Simulation summary

At the transition-state theory on r²SCAN+rVV10 (no better than guessing on published processes) level, the initial uptake of trimethylaluminium with no inhibitor on bare Ru(0001) versus amorphous Al2O3 with 7.2 OH per nm² (precursor at 10 Pa) (remark: this method missed its lab check on sticking probabilities; first steps on ideal surfaces, not a film's selectivity; one patch of a glass that a learned potential made; the slab has a lower form; this approach missed its lab check on selectivity; uptake on Ru(0001) may be too high) shows a log10 of the relative uptake rate on Ru(0001) versus Al2O3 at 150 °C of 0.0, a log10 of the relative uptake rate on Ru(0001) versus Al2O3 at 250 °C of 0.0 and a log10 of the relative uptake rate on Ru(0001) versus Al2O3 at 350 °C of 0.0.